[r2SCAN] CaB2C2 in I4/mcm: κ_lat along the a axis at 300 K from the phonon Boltzmann equation in r2SCAN = 45.40 W m-1 K-1, lattice thermal cond. κ_latt ∥ b (T = 300 K, r2SCAN, Boltzmann eq.) = 45.40 W m-1 K-1, lattice thermal conductivity along the c axis at 300 K (BTE, r2SCAN) = 14.42 W m-1 K-1, r2SCAN BTE mean free path Λ50 at 50% thermal conductivity accumulation at 300 K = 27.3 nm, isotropic average of the lattice thermal conductivity tensor at 300 K without isotopic disorder (phonon Boltzmann equation, r2SCAN meta-GGA) = 39.23 W m-1 K-1, four-phonon scattering fraction for heat-carrying modes at 300 K from the Boltzmann transport equation with r2SCAN = 7.0 %
[r²SCAN+rVV10] Al2Ge4O11 in P-1: κ_lat along the a axis at 300 K from the phonon Boltzmann equation in r2SCAN = 5.05 W m-1 K-1, lattice thermal cond. κ_latt ∥ b (T = 300 K, r2SCAN, Boltzmann eq.) = 6.12 W m-1 K-1, lattice thermal conductivity along the c axis at 300 K (BTE, r2SCAN) = 3.54 W m-1 K-1, r2SCAN BTE mean free path Λ50 at 50% thermal conductivity accumulation at 300 K = 9.2 nm, isotropic average of the lattice thermal conductivity tensor at 300 K without isotopic disorder (phonon Boltzmann equation, r2SCAN meta-GGA) = 5.05 W m-1 K-1, four-phonon scattering fraction for heat-carrying modes at 300 K from the Boltzmann transport equation with r2SCAN = 8.0 %
[r2SCAN] GaCdAgTe3 in Cm: κ_lat along the a axis at 300 K from the phonon Boltzmann equation in r2SCAN = 1.75 W m-1 K-1, lattice thermal cond. κ_latt ∥ b (T = 300 K, r2SCAN, Boltzmann eq.) = 2.22 W m-1 K-1, lattice thermal conductivity along the c axis at 300 K (BTE, r2SCAN) = 1.79 W m-1 K-1, r2SCAN BTE mean free path Λ50 at 50% thermal conductivity accumulation at 300 K = 77.0 nm, isotropic average of the lattice thermal conductivity tensor at 300 K without isotopic disorder (phonon Boltzmann equation, r2SCAN meta-GGA) = 1.93 W m-1 K-1, four-phonon scattering fraction for heat-carrying modes at 300 K from the Boltzmann transport equation with r2SCAN = 25.7 %
[r2SCAN] InZn2AgTe4 in I-42m: κ_lat along the a axis at 300 K from the phonon Boltzmann equation in r2SCAN = 3.87 W m-1 K-1, lattice thermal cond. κ_latt ∥ b (T = 300 K, r2SCAN, Boltzmann eq.) = 3.87 W m-1 K-1, lattice thermal conductivity along the c axis at 300 K (BTE, r2SCAN) = 3.63 W m-1 K-1, r2SCAN BTE mean free path Λ50 at 50% thermal conductivity accumulation at 300 K = 108.9 nm, isotropic average of the lattice thermal conductivity tensor at 300 K without isotopic disorder (phonon Boltzmann equation, r2SCAN meta-GGA) = 3.82 W m-1 K-1, four-phonon scattering fraction for heat-carrying modes at 300 K from the Boltzmann transport equation with r2SCAN = 21.0 %
[r2SCAN] β-distrontium silicate: κ_lat along the a axis at 300 K from the phonon Boltzmann equation in r2SCAN = 1.63 W m-1 K-1, lattice thermal cond. κ_latt ∥ b (T = 300 K, r2SCAN, Boltzmann eq.) = 2.35 W m-1 K-1, lattice thermal conductivity along the c axis at 300 K (BTE, r2SCAN) = 1.61 W m-1 K-1, r2SCAN BTE mean free path Λ50 at 50% thermal conductivity accumulation at 300 K = 16.2 nm, isotropic average of the lattice thermal conductivity tensor at 300 K without isotopic disorder (phonon Boltzmann equation, r2SCAN meta-GGA) = 1.85 W m-1 K-1, four-phonon scattering fraction for heat-carrying modes at 300 K from the Boltzmann transport equation with r2SCAN = 12.0 %
[r2SCAN] CdMg5S6 in C2/m: κ_lat along the a axis at 300 K from the phonon Boltzmann equation in r2SCAN = 4.46 W m-1 K-1, lattice thermal cond. κ_latt ∥ b (T = 300 K, r2SCAN, Boltzmann eq.) = 4.31 W m-1 K-1, lattice thermal conductivity along the c axis at 300 K (BTE, r2SCAN) = 4.69 W m-1 K-1, r2SCAN BTE mean free path Λ50 at 50% thermal conductivity accumulation at 300 K = 22.5 nm, isotropic average of the lattice thermal conductivity tensor at 300 K without isotopic disorder (phonon Boltzmann equation, r2SCAN meta-GGA) = 4.48 W m-1 K-1, four-phonon scattering fraction for heat-carrying modes at 300 K from the Boltzmann transport equation with r2SCAN = 12.5 %
[r2SCAN] AlIn2Cu3Se6 in C2: κ_lat along the a axis at 300 K from the phonon Boltzmann equation in r2SCAN = 4.32 W m-1 K-1, lattice thermal cond. κ_latt ∥ b (T = 300 K, r2SCAN, Boltzmann eq.) = 4.62 W m-1 K-1, lattice thermal conductivity along the c axis at 300 K (BTE, r2SCAN) = 4.57 W m-1 K-1, r2SCAN BTE mean free path Λ50 at 50% thermal conductivity accumulation at 300 K = 210.7 nm, isotropic average of the lattice thermal conductivity tensor at 300 K without isotopic disorder (phonon Boltzmann equation, r2SCAN meta-GGA) = 4.52 W m-1 K-1, four-phonon scattering fraction for heat-carrying modes at 300 K from the Boltzmann transport equation with r2SCAN = 15.3 %
[r²SCAN+rVV10] MnRa2S3 in Pnma (remark: without scattering by spins): κ_lat along the a axis at 300 K from the phonon Boltzmann equation in r2SCAN = 2.01 W m-1 K-1, lattice thermal cond. κ_latt ∥ b (T = 300 K, r2SCAN, Boltzmann eq.) = 2.95 W m-1 K-1, lattice thermal conductivity along the c axis at 300 K (BTE, r2SCAN) = 1.88 W m-1 K-1, isotropic average of the lattice thermal conductivity tensor at 300 K without isotopic disorder (phonon Boltzmann equation, r2SCAN meta-GGA) = 2.28 W m-1 K-1, lattice contribution to the thermal conductivity at 300 K, maximized over direction (Boltzmann equation, r2SCAN functional) = 2.95 W m-1 K-1